First-principles data

compound & symmetry & method & result \\
\hline
triclinic ReLiO$_4$ & #2 & r2SCAN meta-GGA & bulk modulus 29 GPa \\
orthorhombic Pb$_4$AuRb$_3$ & #59 & r2SCAN meta-GGA & mean Bader charge (Rb) 0.75 e; mean Bader charge (Au) -0.78 e; mean Bader charge (Pb) -0.37 e \\
orthorhombic C$_{14}$H$_{18}$N$_3$OP & #36 & r2SCAN+rVV10 shifted to the HSE06 gap & refractive index at long wavelengths 1.76; electronic permittivity 3.08; refractive index at 589 nm 1.80; birefringence at long wavelengths 0.220; birefringence at 589 nm 0.257; Abbe number 24 \\
rhombohedral RhZnSr$_3$O$_6$ & #167 & r2SCAN meta-GGA & unscreened plasma energy of free electrons 1.01 eV; least unscreened plasma energy over polarisations 0.52 eV; lowest plasmon 0.94 eV; width of clear window above plasmon 0.34 eV; sunlight absorbed by an opaque piece 84 %; daylight through a 10 nm film 89 % \\